MgCrVO4 in Imma, No. 74
functional: r²SCAN
Curie temperature TC: 133 K
mean-field estimate of the ordering temperature: 252 K
spin-wave exchange stiffness D: 214 meV Å²
exchange stiffness coefficient: 1.2 pJ/m

Pb2Cu2Br7 in C2/m
functional: r2SCAN+rVV10 shifted to the HSE06 gap
direct contribution to the absorption coefficient at 589 nm: 20 per μm

Pd(SO4)2 in C2/m, No. 12, at T = 600 K
functional: r2SCAN+rVV10
50% thermal conductivity accumulation frequency: 81 1/cm

monoclinic hafnium dioxide in P2_1/c, No. 14, Er_Hf, Δμ at the growth limit of lowest defect ΔHf
functional: r2SCAN with HSE06 band edges
formation energy with the Fermi level at midgap: -0.29 eV